crystal; method; shortest bond from adsorbate C to surface Mo [Å]; shortest bond from adsorbate H to surface Mo [Å]; shortest bond from adsorbate O to surface Mo [Å]; longest C-C bond length within the adsorbate [Å]; C-O bond length within the adsorbate [Å]
CCHCHCHCCHO/Mo(111); rev-vdW-DF2; 2.12; 2.17; 1.99; 1.45; 1.34